Simulation summary

Task: estimate the DFT-PBEsol result for a W-for-Cr substitution in CCr<sub>2</sub>Ga MAX phase [P6<sub>3</sub>/mmc] (1 in 16).
Answer: lattice parameter a 2.848 Å, unit-cell edge length c 12.43 Å, mean distance between the dopant and its 3 nearest neighbours 2.057 Å and lattice volume change on a per-atom basis 1.634 %

Task: estimate the DFT-r2SCAN result for CoRhTaZn [F-43m].
Answer: electronic density of states near the Fermi level (within about 0.4 eV) 0.374 states/eV per atom, DOS spin polarization near E<sub>F</sub> 81.14 % and maximum spin magnetic moment on a single atom 1.221 μ_B

Q: What does DFT-r2SCAN give for Y8Ag2Ga [C2/m]?
A: The cell volume per atom is 28.0 Å³/atom.

Task: estimate the DFT-PBEsol result for Na substituting for Pb in PbO2 [Pnma] (1 in 8).
Answer: electronic density of states near the Fermi level (within about 0.4 eV) 0.919 states/eV per atom

Task: estimate the DFT-r2SCAN result for a Li-for-Zn substitution in Ga<sub>2</sub>Mg<sub>5</sub>Zn [P6<sub>3</sub>/mmc] (1 in 6).
Answer: electronic density of states near the Fermi level (within about 0.4 eV) 0.261 states/eV per atom

Q: What does DFT (LDA) give for the Ga<sub>3</sub>NP<sub>2</sub> (010) surface [Imm2] (10.9 Å film)?
A: The conduction band minimum below the vacuum level is 5.05 eV.

Task: estimate the DFT-HSE06 result for an In-for-Sr substitution in O<sub>2</sub>Sr [Cmcm] (1 in 12).
Answer: computed largest E<sub>g</sub> near the Fermi energy 1.448 eV, computed occupied-unoccupied gap 1.448 eV, net spin magnetic moment per cell 1 μ_B and maximum spin magnetic moment on a single atom 0.323 μ_B

Task: estimate the SevenNet-l3i5 (machine-learned potential) result for PtTe5 [P2/m].
Answer: modulus of rigidity (Hill average) 12.66 GPa, VRH Young's modulus 32.20 GPa, VRH Poisson's ratio 0.272, polycrystalline longitudinal elastic wave velocity v<sub>l</sub> 2.282 km/s, S-wave velocity of the polycrystalline material 1.278 km/s and Θ<sub>D</sub> (elastic) 136.7 K

Task: estimate the PBEsol+SOC result for Fe<sub>3</sub>Pd<sub>5</sub> [P4/mmm].
Answer: net spin moment 1.33 μB/atom

Q: What does DFT-r2SCAN give for Ni<sub>4</sub>Si<sub>4</sub>Ti<sub>3</sub> [Immm]?
A: The computed electronic band gap is 0.00 eV.

Task: estimate the DFT-r2SCAN result for H<sub>3</sub>HoO<sub>3</sub> [P6<sub>3</sub>/m].
Answer: maximum spin magnetic moment on a single atom 3.891 μ_B

Task: estimate the DFT-HSE06 result for a (110)-oriented slab of MoNb<sub>2</sub>W (about 9 Å thick).
Answer: work function 4.62 eV